First-principles data

Fe3Co2Ga3 (space group R3m), neutral Co vacancy (8-fold site), 48-atom cell by r²SCAN (remark: doubtful) -> electronic density of states near the Fermi level (within about 0.4 eV) 0.690 states/eV per atom, spin polarisation near the Fermi level -1.84 %, net magnetic moment of the simulation cell (spin only) 1.141 μB, maximum local spin moment 2.939 μB
MgY2Cu2 (space group P4/mbm, no. 127), neutral Y self-interstitial (Y_i), 30-site supercell by r²SCAN -> electronic density of states near the Fermi level (within about 0.4 eV) 0.685 states/eV per atom
HfTa3Si2 (space group Fmm2, no. 42), neutral vacancy on the Si sublattice (V_Si), 36-site supercell by r2SCAN+SOC -> electronic density of states near the Fermi level (within about 0.4 eV) 0.574 states/eV per atom
TiCu7Al5 (space group C2, no. 5), neutral vacancy on the Cu sublattice (V_Cu) (site 3 of 3), 26-site supercell by HSE06 -> electronic density of states near the Fermi level (within about 0.4 eV) 0.288 states/eV per atom
V6AlSn (space group Pm-3, no. 200), neutral vacancy on the Sn sublattice (v_Sn), 32-site supercell by r²SCAN (remark: doubtful: the average over energy may be far from the value at the Fermi level itself, and can even change the other way) -> electronic density of states near the Fermi level (within about 0.4 eV) 1.433 states/eV per atom
SrAu2ZnSn (space group I-4m2, no. 119) by HSE06 -> electronic density of states near the Fermi level (within about 0.4 eV) 0.388 states/eV per atom
MoCo3Si5 (space group I-4m2), Ru substituting for Co (next to 8 Si), 1 in 12 by N12 -> electronic density of states near the Fermi level (within about 0.4 eV) 0.339 states/eV per atom
Ba2SrRuO6 (space group I4/m, no. 87), N-on-O substitution (N_O) (6-fold site), sublattice concentration 1/24 by r²SCAN (remark: not the ground state) -> electronic density of states near the Fermi level (within about 0.4 eV) 0.285 states/eV per atom, spin polarisation near the Fermi level 92.25 %, net magnetic moment of the simulation cell (spin only) 7 μB, maximum local spin moment 1.229 μB
GaAlNAs (space group P2221, no. 17) by r2SCAN+SOC -> electronic density of states near the Fermi level (within about 0.4 eV) 0.144 states/eV per atom
SrAg3Ga (space group I4mm), neutral Ga vacancy, 25-atom cell by r²SCAN -> electronic density of states near the Fermi level (within about 0.4 eV) 0.372 states/eV per atom
W2Mo8Cr (space group C2/m, no. 12) by r²SCAN -> electronic density of states near the Fermi level (within about 0.4 eV) 0.592 states/eV per atom
NbMo3Se6Te2 (space group P3m1, no. 156), neutral Se self-interstitial (Se_i), 36-site supercell by LDA -> electronic density of states near the Fermi level (within about 0.4 eV) 0.266 states/eV per atom